Simulation summary

GeSi$_2$N$_4$ in Cc, under uniaxial strain of -0.5% in the [010] direction; HSE06@PBE; calculated smallest direct gap: 4.897 eV
Fe$_2$PtNi in I4/mmm; PBEsol; density of states within about 0.2 eV of the Fermi level: 0.617 states/eV per atom; mean Fermi velocity: 4.316 10⁵ m/s; spin polarisation near the Fermi level: -36.74 %; largest spin moment on one atom: 2.698 μB; Drude plasma energy (mean over directions): 5.898 eV; Drude plasma energy (in the basal plane): 5.917 eV